Q: What does MS2 give for SrTiNi2Sb2 in R3m, No. 160?
A: The density of electronic states g(E) within roughly 0.2 eV on either side of the Fermi level is 0.301 states/eV per atom.

Q: What does RPBE give for TaWC2 in Pmm2, No. 25?
A: The density of electronic states g(E) within roughly 0.2 eV on either side of the Fermi level is 0.616 states/eV per atom and the average Fermi velocity is 3.641 10⁵ m/s.

Q: What does DFT (PBE) give for NbMoN2 in P-3m1?
A: The density of electronic states g(E) within roughly 0.2 eV on either side of the Fermi level is 0.397 states/eV per atom and the average Fermi velocity is 5.931 10⁵ m/s.

Task: estimate the DFT-LDA result for Co3NiSi4 in R3, No. 146.
Answer: density of electronic states g(E) within roughly 0.2 eV on either side of the Fermi level 0.387 states/eV per atom

Task: estimate the DFT (PBEsol) result for MnPtNi6 in P4/mmm.
Answer: density of electronic states g(E) within roughly 0.2 eV on either side of the Fermi level 1.532 states/eV per atom, DOS spin polarization near E_F -34.13 % and largest local spin magnetic moment μ_spin 2.984 μB

Q: What does vdW-DF give for fluorite-type CoSi2 (-3% (001) biaxial strain, out-of-plane dimension fixed)?
A: The density of electronic states g(E) within roughly 0.2 eV on either side of the Fermi level is 0.352 states/eV per atom, the average Fermi velocity is 7.312 10⁵ m/s, the energy relative to the unstrained structure is 25.85 meV per atom and the average in-plane stress (σ_xx + σ_yy)/2 (tensile > 0) is -11.35 GPa.

Q: What does GFN1-xTB (tight binding) give for SbB4As5 in R3m?
A: The density of electronic states g(E) within roughly 0.2 eV on either side of the Fermi level is 0.152 states/eV per atom.

Q: What does RPBE give for Ta2NbW2C5 in R-3m, No. 166 (at p = 10 GPa)?
A: The density of electronic states g(E) within roughly 0.2 eV on either side of the Fermi level is 0.312 states/eV per atom.

Q: What does DFT-LDA give for NaGaSe2 in P-6m2, No. 187?
A: The density of electronic states g(E) within roughly 0.2 eV on either side of the Fermi level is 0.534 states/eV per atom.

Q: What does DFT (PBE) give for Ga4N3P in P3m1, No. 156 ((10-10)-plane biaxial strain: -3%)?
A: The density of electronic states g(E) within roughly 0.2 eV on either side of the Fermi level is 0.048 states/eV per atom, the energy relative to the unstrained structure is 22.10 meV per atom and the average in-plane stress (σ_xx + σ_yy)/2 (tensile > 0) is -8.632 GPa.

Q: What does rev-vdW-DF2 give for WC in R3m, No. 160?
A: The density of electronic states g(E) within roughly 0.2 eV on either side of the Fermi level is 0.423 states/eV per atom and the average Fermi velocity is 4.434 10⁵ m/s.

Q: What does DFT (PBE) give for LiY3Pd2Mg2 in R-3m (on the lattice of LiY3Pd2Hg2)?
A: The density of electronic states g(E) within roughly 0.2 eV on either side of the Fermi level is 0.922 states/eV per atom.